Computed values

DFT (r2SCAN) run on WRu3 (I4/mmm) finished: absorptive part of the interband relative permittivity at 0.5 eV = 126, absorptive part of the interband relative permittivity at 0.75 eV = 94, absorptive part of the interband relative permittivity at 1 eV = 58, absorptive part of the interband relative permittivity at 1.25 eV = 50, absorptive part of the interband relative permittivity at 1.5 eV = 49, absorptive part of the interband relative permittivity at 2 eV = 39
DFT (r2SCAN) run on monoclinic Mg₃Sc₄S₈ (No. 12) finished: absorptive part of the interband relative permittivity at 0.5 eV = 0.84, absorptive part of the interband relative permittivity at 0.75 eV = 2.0, absorptive part of the interband relative permittivity at 1 eV = 1.7, absorptive part of the interband relative permittivity at 1.25 eV = 0.96, absorptive part of the interband relative permittivity at 1.5 eV = 1.3, absorptive part of the interband relative permittivity at 2 eV = 0.76